DFT results

Within transition-state theory on r²SCAN+rVV10, the reaction [C2H5O]* + HfCp(NMe2)3 → NMe2* + [C2H5O]Hf(C5H5)(NMe2)2 (HfCp(NMe2)3 = (cyclopentadienyl)tris(dimethylamido)hafnium) at a full inhibitor layer of ethanol (bound by EtOH → C2H5O* + ½ H2; 4.7 per nm²) on clean (111) surface of copper (10 Pa gas pressure, 1.48 nm² cell) (remark: not checked against measurements; an unconfirmed saddle; with estimated vibrations) is found to have a log10 of the forward prefactor in s⁻¹ at 250 °C, with the adsorbed state as the initial state of 12.7 and a log10 k_fwd (k_fwd in s⁻¹, adsorbed reactant) at 250 °C of 1.1.

The reaction O-H* + HfCp(OMe)3 → O-Hf(C5H5)(OMe)2* + MeOH (HfCp(OMe)3 = (cyclopentadienyl)trimethoxohafnium) on Cu2O(100) with 5.6 bridging OH per 100 Å² (model for the native oxide on copper) (supercell area of 1.43 nm²) was studied in HSE06-D3(BJ)//r²SCAN+rVV10 (remark: r2SCAN+rVV10 missed its lab check on barriers), where its activation barrier from the adsorbed state equals 0.20 eV and its energy of the transition state with respect to the separated reactants equals -1.11 eV.